Computed values

Task: estimate the r2SCAN result for interstitial O near the interface of SiO2 on 4H-SiC(1-100) (0.0 Å into the 4H-SiC from interface 2, bonded to 1 C + 1 Si at charge +1, bonded to 2 Si at charge -2) (remark: one site in one model; its rebonding leaves an atom further out short of a bond; the defect moves or rebonds away from this site; its depth differs with its charge; the same calculation in HSE06 missed its lab check).
Answer: effective Hubbard correlation energy U of the defect at charge -1 -0.39 eV